With HISS, we obtain for Al₄GaP₂As₃ (I4̄m2) (-0.75% uniaxial strain along [110]) a calculated minimum direct band gap of 2.563 eV.
With HISS, we obtain for Ca₂N₂Se (C2/c) (remark: doubtful: it relaxed to a cell whose proportions differ from the given one's by over 8%) a calculated band-gap energy of 0.67 eV.
Calculations on Ag₂Ni₃Ba (P6/mmm) with RPA@r²SCAN yield a formation energy per atom of 0.10 eV per atom.
With SevenNet-l3i5 (machine-learned potential), we obtain for NdCsSe₂ (R3̄m) a bulk modulus K of 30 GPa.